Computed values

the insertion channel of the gas-phase SiHCl + SiHCl3 reaction leading to SiHCl2SiHCl2 was studied in ωB97X-D3(BJ), where its Hirshfeld charge on the Si at the reaction site in the product equals 0.26 e.